{"formula": "SiBiTe3", "case": "ultrathin sheet", "xc": "PBEsol", "EA [eV]": 3.90}
{"formula": "InAlO3", "case": "slab model of the (100) surface, about 10 Å thick (on the ordered crystal's own axes), with Se for the outermost O", "xc": "LDA", "EA [eV]": 4.83}